formula	case	theory	remark	shortest edge of the pseudocubic cell [Å]	middle edge of the pseudocubic cell [Å]	longest edge of the pseudocubic cell [Å]
Y/W co-doped tetragonal HfO2 (P42/nmc) with 6.25% Y and 3.12% W on the cation sites	unstressed, disorder represented by a single Hf29Y2WO64 quasirandom cell	HSE06	not checked against measurements; the tetragonal cell is distorted, and is tetragonal only on average	5.082	5.087	5.214
Hf0.5Zr0.5O2 (polar orthorhombic Pca2₁) doped with Er on 6.25% of the cation sublattice and charge-balanced by vacancies on 1.56% of O sites	coherent with the (001) plane of the polar phase at -2% biaxial strain, in its own most stable orientation, one SQS supercell (Hf15Zr15Er2O63)	r2SCAN+rVV10	not checked against measurements	4.953	5.155	5.283
antipolar Pbca phase of Hf0.5Zr0.5O2 with Lu substituted on 6.25% of the cation sites and 1.56% of the O sites vacant for charge compensation	coherent with the (111) plane of the polar phase at +2% biaxial strain, in its own most stable orientation, one SQS supercell (Hf15Zr15Lu2O63)	r2SCAN+rVV10	not checked against measurements	5.073	5.130	5.283
Ca-Nb co-doped m-ZrO2 (P21/c), 6.25 cat% Ca and 12.5 cat% Nb	unstressed, disorder represented by a single Zr26Nb4Ca2O64 quasirandom cell	r2SCAN+rVV10	not checked against measurements	5.122	5.227	5.275
antipolar Pbca phase of HfO2 with 12.5% of the cations replaced by La, another 6.25% by Si and 3.12% of the O atoms removed for charge compensation	unstressed, disorder represented by a single Hf26La4Si2O62 quasirandom cell	LDA	not checked against measurements	5.009	5.079	5.228
Al,Mo co-doped antipolar orthorhombic Pbca HfO2 with 12.5% Al and 6.25% Mo on the cation sites	unstressed, disorder represented by a single Hf26Al4Mo2O64 quasirandom cell	r2SCAN	not checked against measurements	4.967	5.021	5.184
Ba-W co-doped Pbcn HfO2 (6.25 cat.% Ba, 6.25 cat.% W)	unstressed, disorder represented by a single Hf28Ba2W2O64 quasirandom cell	r2SCAN+rVV10	not checked against measurements	4.981	5.177	5.669
Al-V co-doped Pbcn HfO2 (6.25 cat.% Al, 6.25 cat.% V)	unstressed, disorder represented by a single Hf28Al2V2O64 quasirandom cell	r2SCAN+rVV10	not checked against measurements	4.855	5.136	5.647
Pbca Hf0.5Zr0.5O2 with 6.25% La cation-site substitution, 1.56% compensating O-site vacancies and 3.12% uncompensated O-site vacancies	unstressed, disorder represented by a single Hf15Zr15La2O61 quasirandom cell	LDA	not checked against measurements	4.981	5.042	5.217
ZrO2 (polar orthorhombic Pca2₁) doped with Be on 3.12% of the cation sublattice and charge-balanced by vacancies on 1.56% of O sites	coherent with the (001) plane of the polar phase at -2% biaxial strain, in its own most stable orientation, one SQS supercell (Zr31BeO63)	LDA	not checked against measurements	4.934	5.104	5.210
antipolar orthorhombic (Pbca) HfO2 with Sn on 6.25% of the cation sites	clamped to the polar phase's (001) plane at 0% biaxial strain, in its own lowest orientation, one quasi-random Hf30Sn2O64 cell	PBEsol	not checked against measurements	4.996	5.017	5.234
antipolar orthorhombic (Pbca) ZrO2 with Ga on 12.5% of the cation sites and compensating vacancies on 3.12% of the O sites	clamped to the polar phase's (111) plane at 0% biaxial strain, in its own lowest orientation, one quasi-random Zr28Ga4O62 cell	PBEsol	not checked against measurements	5.014	5.063	5.232